formula	symmetry	theory	remark	enthalpy of mixing ΔH_mix from the Cmmm end members Ca3SeC3 and Ca3SeSi3 [meV per atom]
Ca3SeSiC2	Cmmm	DFT (PBEsol)	doubtful: the cell and its end members may not have kept one structure	321.1